First-principles data

| Formula | Symmetry | Case | Method | Remark | Result |
|---|---|---|---|---|---|
| MgCdHgS3 | Cm | - | PET-OMAD-S (machine-learned potential) | - | heat of formation -0.7 eV/atom |
| In4GaAs3Sb2 | No. 8 | - | r2SCAN | - | a-axis lattice constant 14.55 angstrom; unit-cell parameter b 4.380 angstrom; c 10.72 angstrom; crystal density 5.565 g/cm^3; mean nearest-neighbour distance 2.621 angstrom; angle β between the conventional lattice vectors a and c 119.4 degrees |
| YScIn2N4 | No. 166 | - | GW (G0W0@r²SCAN) | - | calculated smallest valence-to-conduction band gap at the same k-point 2.878 eV |
| Na2Mg2PSb | No. 99 | - | TPSS | doubtful | directionally averaged hole effective mass (harmonic mean) 0.489 m₀ |
| L12 TiAl3 | Pm-3m | +1.5% shear strain between [110] and [001] | r2SCAN | - | N(E) within ~0.2 eV of E_F 0.552 states/eV per atom; ⟨v_F⟩ 5.397 10⁵ m/s; strain energy 0.970 meV per atom; shear stress τ 1.334 GPa |
| HgGa2SeTe3 | No. 1 | - | r2SCAN | without LO-TO splitting | maximum zone-center phonon frequency (no LO-TO splitting) 229 cm^-1 |
| RbNaCdSe2 | No. 119 | - | PBEsol on HSE06 bands + spin-orbit coupling | - | isotropic average of the electron mobility at T = 300 K 132.2 cm² V⁻¹ s⁻¹; basal-plane electron mobility at 300 K 136.3 cm² V⁻¹ s⁻¹; c-axis component of the electron mobility tensor at 300 K 123.9 cm² V⁻¹ s⁻¹ |
| Li2Sr2PAs | No. 187 | - | PBEsol | - | directionally averaged hole effective mass (harmonic mean) 0.261 m₀; shear modulus (VRH average) 37.33 GPa; aggregate Young's modulus Y (VRH) 87.85 GPa; C11 104.4 GPa; C12 19.85 GPa |
| V5Co | No. 65 | - | SevenNet-l3i5 (machine-learned potential) | - | bulk modulus 201 GPa |
| Zr4Ag3In | No. 123 | - | r2SCAN | - | mean atomic volume 20 Å³ per atom |
| VW2 | I4/mmm | - | r2SCAN | - | a-axis lattice constant 3.106 angstrom; c 9.285 angstrom; crystal density 15.52 g/cm^3; mean nearest-neighbour distance 2.676 angstrom; shortest V–neighbor distance in the first coordination shell 2.676 angstrom; longest V bond length in the first coordination shell 2.676 angstrom |
| ZnPt2Si2 | No. 12 | - | PBEsol | - | N(E) within ~0.2 eV of E_F 0.283 states/eV per atom; shear modulus (VRH average) 60.74 GPa; aggregate Young's modulus Y (VRH) 161.9 GPa; orientationally averaged unscreened plasma frequency 4.387 eV; product of resistivity and electron mean free path, averaged over directions 17.48 10⁻¹⁶ Ω m²; Poisson's ratio (Hill) 0.333 |